Calculated properties

When nonpolar orthorhombic Pbcn HfO<sub>2</sub> co-doped with 12.5 cat.% Al and 6.25 cat.% Si and charge-compensated by vacancies on 3.12% of the oxygen sites (zero stress, one Hf<sub>26</sub>Al<sub>4</sub>Si<sub>2</sub>O<sub>62</sub> special quasirandom structure (SQS)) is calculated with HSE06 on r2SCAN+rVV10 geometries (remark: not checked against measurements), the computed band gap (counting any defect levels) is 5.76 eV.

When Rh on Al's site in α-Al2O3 (R-3c) (charge -3, spin 1/2, about C1 symmetry, nucleus: O with 4 Al at 1.85 to 2.00 Å, 2.97 Å from the atom with the most spin) is calculated with r2SCAN on HSE06 geometries (remark: this charge is never the stable one; in a test radical the isotropic part was over 25% off the all-electron value), the isotropic ¹⁷O hyperfine coupling a is -18.4 MHz and the axial ¹⁷O hyperfine coupling b (A∥ = a + 2b) is -2.68 MHz.

When the reaction Si-O + CH3OH → Si-OCH3 + H-O of one molecule with one Si-O bond in hybrid organosilica glass (SiCOH) with CH<sub>2</sub> substituted for one in four bridging oxygens (simulation cell Si<sub>32</sub>C<sub>16</sub>O<sub>48</sub>H<sub>32</sub>) (lowest located in a site search for this bond type) is calculated with r2SCAN on r2SCAN+rVV10 geometries (remark: barely checked against measurements; the glass is a bond-switching model; probably about 0.2 eV too low, to judge by coupled cluster on molecules), the transition-state energy (relative to the free gas and the empty glass) is 1.12 eV.

We ran RPBE on Al hopping along the Rh/TiN coincidence interface (Rh(111) ∥ TiN(111), Ti-terminated) (lattices matched 16:13 by surface cells, in-plane rotation 13.9°, TiN lattice strained to fit by -0.4% and -0.4%) (remark: the same calculation in r2SCAN missed its lab check; an idealized interface; metastable, as the host can rebuild around the defect) and found that its activation energy including any defect formation (along [-101]) is 2.95 eV, its activation energy including any defect formation (along [1-21]) is 2.95 eV, its activation energy in the easiest direction minus the bulk's is -0.25 eV and its activation energy in the easiest direction minus the bulk's, plus the segregation energy is -0.26 eV.

We ran HSE06 on r2SCAN+rVV10 geometries on monoclinic (P21/c) ZrO2 with Ge on 6.25% of the cation sites and Ti on 6.25% of the cation sites (stress-free, one quasi-random Zr28Ge2Ti2O64 cell) (remark: not checked against measurements) and found that its computed band gap (counting any defect levels) is 4.70 eV.

When F-43m GaP containing 3.9×10²⁰ cm⁻³ of Mg_Ga defects (1.56% of Ga sites) (periodic dopants in charge state q = 0, undoped lattice parameters from r2SCAN) is calculated with r2SCAN (remark: not checked against measurements), the change from spin-orbit coupling in the Fermi level's depth in the band (undoped host with as many holes in rigid bands) is 0.026 eV.

When the 2H polytype of WS<sub>2</sub> (P63/mmc) with iodine replacing 6.25% of the sulfur (2.3×10²¹ dopant atoms per cm³) (layered bulk crystal, periodic neutral dopants, pristine r2SCAN+rVV10 cell, no SOC) is calculated with TASK on r2SCAN+rVV10 geometries (remark: the same calculation in HSE06 missed its lab check), the computed change in the band gap (undoped host with as many electrons in jellium) is -0.017 eV.

We ran r2SCAN with half a core hole on an O atom (of a hydroxyl; neighbours Zn at 1.99 Å (which has 4 O), Zn at 1.99 Å (4 O), Zn at 1.99 Å (4 O); H at 1.033 Å; 1.03 Å from the defect) at interstitial H (charge +1; as a hydroxyl; nearest metals Zn at 2.4 Å, Zn at 2.4 Å, Zn at 2.5 Å, Zn at 2.5 Å and In at 3.0 Å) in amorphous In-Zn-O with In:Zn = 1:3 (remark: such values missed their lab check; a learned potential made the glass; includes a lasting rearrangement of the glass) and found that its shift of the onset of the O K-edge absorption (relative to the same atom without the defect) is 1.40 eV and its shift of the centroid of the O K-edge absorption (relative to the same atom without the defect) is 1.62 eV.

We ran a mean-field microkinetic model on r2SCAN+rVV10//rev-vdW-DF2 (worse than guessing on published processes) on W growth on W(110) by thermal ALD, half-cycle A: WCl<sub>6</sub>, half-cycle B: (CH<sub>3</sub>)<sub>3</sub>CNH<sub>2</sub> (doses: 10 Pa for 2 s then 100 Pa for 10 s, with 5 s purges) (remark: this model missed its lab check; no growth of W, with solid WCl3 favoured; that may be false, as this functional puts deposition too far uphill) and found that its net W growth per cycle (200 °C) is 0.00 atoms/nm².

We ran r2SCAN with HSE06 band edges on the Mo interstitial (Mo<sub>i</sub>) in MgZn<sub>3</sub>Se<sub>4</sub> (P-43m, cubic) (atomically ordered alloy) (remark: a lower state may be missing; less sure for a partly filled d or f shell; the host's gap may be too narrow) and found that its transition level above valence band (+2/+1) is 1.47 eV, its transition level below conduction band (+2/+1) is 1.17 eV, its transition level above valence band (+1/0) is 2.23 eV and its transition level below conduction band (+1/0) is 0.41 eV.

When polar orthorhombic (Pca21) HfO2 with Y on 6.25% of the cation sites and Ta on 6.25% of the cation sites (clamped to the polar phase's (001) plane at 0% biaxial strain, in its own lowest orientation, one quasi-random Hf28Y2Ta2O64 cell) is calculated with r2SCAN+rVV10, the effective coordination number of Y is 6.8, the mean bond length of Y is 2.256 Å, the effective coordination number of Hf is 6.8, the mean bond length of Hf is 2.132 Å, the effective coordination number of Ta is 6.6 and the mean bond length of Ta is 2.046 Å.

When an In atom (bonded to 4 O; to 5 O without the defect; 2.28 Å from the defect) at an O vacancy (charge +2; the missing O was bonded to 2 In and 1 Ga; nearest metals In at 2.3 Å, In at 2.3 Å, Ga at 3.2 Å, Ga at 3.3 Å and Ga at 3.3 Å) in amorphous indium gallium zinc oxide with an atomic ratio of In:Ga:Zn = 1:1:2 is calculated with HSE06 on r2SCAN geometries (remark: such values missed their lab check, which had only other elements; a learned potential made the glass; includes a lasting rearrangement of the glass), the quadrupole coupling C_Q of ¹¹⁵In is -255 MHz.

When the reaction Al-O + CH3OH → Al-OCH3 + H-O of one molecule with one Al-O bond in amorphous LaAlO3 (at one 1.78 Å bond picked for a low transition state and for a low product, with the attacked Al bonded to 4 O, and the leaving O to 3 Al and 1 La at angles of 91°, 92° and 175° to the bond) is calculated with r2SCAN+rVV10 (remark: a learned potential made the glass; other bonds change too; the attacked bond doesn't fully break), the zero-point correction to the transition-state energy (relative to the free gas and the empty glass) is 0.05 eV and the zero-point correction to the reaction energy (from the free gas and the empty glass) is 0.12 eV.

We ran PBEsol on wurtzite AlN with O on 6.25% of the anion sites and compensating vacancies on 2.08% of the cation sites ((0001) film at +1% biaxial strain, Al47N45O3 cell, uniform polarization reversal through the layered hexagonal structure) (remark: not checked against measurements) and found that its switching barrier is 294.4 meV per formula unit and its energy of the reversed state relative to the start, with the dopants left in place is 0.0 meV per formula unit.

When an O atom (bonded to 2 Si at 1.63 to 1.67 Å with an angle of 134°; 2.9 Å from the defect's centre; 0.3 Å into the amorphous SiO2 from the interface) at a Si dangling bond (backed by two O and one Si) with added OH (charge 0; 1.6 Å into the amorphous SiO2 from the interface) in a stack of SiO<sub>2</sub> on (110)-oriented Si is calculated with PBEsol ΔSCF on HSE06 geometries (remark: atoms' shifts narrowly missed their lab check; one small model of the interface), the core-level O 1s binding-energy shift (relative to the mean line inside the amorphous SiO2 without the defect) is -0.90 eV, the initial-state part of the O 1s shift (relative to the mean line inside the amorphous SiO2 without the defect) is 0.23 eV and the final-state (screening) part of the O 1s shift (relative to the mean line inside the amorphous SiO2 without the defect) is -1.13 eV.

We ran PBEsol on a lone antimony adatom on otherwise adsorbate-free β-Si<sub>3</sub>N<sub>4</sub>(0001) (unreacted with the surface) (remark: the same calculation in r2SCAN+rVV10 missed its lab check; the surface is metastable, as it has a lower form) and found that its binding energy against the free atom (positive if bound) is 3.31 eV.

We ran RPBE on Sn_4 cluster on the clean ZrN(100) surface (unreacted with the surface) (remark: the same calculation in r2SCAN+rVV10 missed its lab check; the program warned about an electronic state) and found that its energy of the heaped or upright form less the flat-lying form is 0.09 eV.

We ran DD-PBE0 on HSE06 geometries on a complex of a La atom occupying a Hf lattice site and a La atom occupying a Hf lattice site (LaHf–LaHf) in hafnium silicate (I4<sub>1</sub>/amd, tetragonal) (charge -1, spin 1/2, about C2h symmetry, nucleus: O with 1 Si at 1.62 Å, 1 Hf at 2.11 Å and 1 La at 2.45 Å, 2.98 Å from the atom with the most spin, mean of 4 alike) and found that its isotropic ¹⁷O hyperfine coupling a is -0.93 MHz, its axial ¹⁷O hyperfine coupling b (A∥ = a + 2b) is -2.00 MHz, its quadrupole coupling eQVzz/h of ¹⁷O is -3.79 MHz and its net spin on the atom (in its Voronoi cell) is 0.009 electrons.

We ran r2SCAN+rVV10 on a C atom (bonded to H, O and 2 C) of intact adsorbed AlMe2(OiPr) on bare Al(111) (coverage 0.91 per nm²) and found that its bond length C-H is 1.10 Å, its bond length C-O is 1.46 Å, its bond length C-C is 1.51 Å and its height above the adsorbate-free surface's top heavy atom is 3.2 Å.

When gaseous SnMe(NMe2)3 (name: tris(dimethylamido)(methyl)tin) is calculated with binary-encounter-Bethe (BEB) theory on G0W0 levels//ωB97X-D3(BJ) (remark: this method missed its lab check), the peak total electron-impact ionization cross section is 33.9 Å².

When a complex of an Al atom occupying a Ti lattice site and a Ga atom occupying a Ti lattice site (AlTi–GaTi) in rutile titanium dioxide (charge -1, spin 1/2, about C1 symmetry, nucleus: Ti with 6 O at 1.89 to 2.00 Å, 4.45 Å from the atom with the most spin) is calculated with r2SCAN on HSE06 geometries (remark: this charge is never the stable one), the quadrupole coupling eQVzz/h of ⁴⁷Ti is -19.5 MHz and the net spin on the atom (in its Voronoi cell) is 0.000 electrons.

We ran r2SCAN+rVV10 on Ta(NMe2)5 adsorbed on hydroxylated bixbyite In2O3(111), with 3.4 bridging OH per nm² (coverage 0.56 per nm², intact) (remark: not checked against measurements; the gap nearly closes, so it's sensitive to the cell and method; a bond of the surface opens) and found that its adsorption energy (negative if bound) is -1.42 eV.

We ran r2SCAN+rVV10 on the reaction Si-O + H2 → Si-H + H-O of one molecule with one Si-O bond in Hf<sub>2</sub>Si<sub>2</sub>O<sub>5</sub>N<sub>2</sub> with an amorphous structure (at one 1.59 Å bond picked as typical, with the attacked Si bonded to 2 O and 2 N, and the leaving O to 1 Si and 1 Hf at an angle of 171° to the bond, in the product) (remark: a learned potential made the glass; the attacked bond doesn't fully break) and found that its distance from the attacked Si to the leaving O is 1.79 Å, its distance from the attacked Si to the molecule's attacking H is 1.51 Å, its distance from the molecule's attacking H to the transferred H is 3.11 Å and its distance from the leaving O to the transferred H is 0.98 Å.

When a regular Si-O bond near the interface of HfO2/nitrided SiO2 on Si(001) (1.4 Å into the amorphous SiO2 from interface 2, the first interface of SiO2 with HfO2, total charge 0, reaction: Si-O + H2O → Si-OH + H-O) is calculated with HSE06 + transition-state theory with a kT/h prefactor (remark: one path at one site in one model; the reactants have a lower arrangement; not checked against measurements), the log10 of the zero-point-corrected forward rate per second (at 125 °C) is -0.3 and the log10 of the zero-point-corrected forward rate per second (at 400 °C) is 5.3.